Task: estimate the r2SCAN+rVV10 result for Sr2AlGeAs (space group P21/m).
Answer: energy separation ΔE to the next valence band 0.48 eV

Q: What does r2SCAN meta-GGA give for ordered Ga1.5Al0.5O3 (space group P-1)?
A: The energy separation ΔE to the next valence band is 0.04 eV.

Q: What does r2SCAN+rVV10 give for Fr3KCl4 (space group Cmmm)?
A: The energy separation ΔE to the next valence band is 0.00 eV.

Task: estimate the r2SCAN+rVV10 result for Li6USe6 (space group R-3m).
Answer: energy separation ΔE to the next valence band 0.68 eV

Q: What does r2SCAN+rVV10 give for C13H18N2O4 (space group Cc)?
A: The energy separation ΔE to the next valence band is 0.00 eV.

Q: What does r2SCAN+rVV10 give for Cs3Tl3PbCl8 (space group R-3m)?
A: The energy separation ΔE to the next valence band is 0.00 eV.

Q: What does r2SCAN meta-GGA give for SrSmAlO4 (space group I4mm)?
A: The energy separation ΔE to the next valence band is 0.03 eV.

Q: What does r2SCAN+rVV10 give for NbSeI3 (space group C2/c)?
A: The energy separation ΔE to the next valence band is 0.00 eV.

Q: What does r2SCAN+rVV10 give for Ca3BiP (space group C2/m)?
A: The energy separation ΔE to the next valence band is 0.43 eV.

Task: estimate the r2SCAN meta-GGA result for PbUO4 (space group C2/c).
Answer: energy separation ΔE to the next valence band 0.26 eV

Task: estimate the r2SCAN+rVV10 result for C7H8OS2 (space group Pca21).
Answer: energy separation ΔE to the next valence band 0.00 eV

Q: What does r2SCAN+rVV10 give for TlSrScBr6 (space group P-31c)?
A: The energy separation ΔE to the next valence band is 0.40 eV.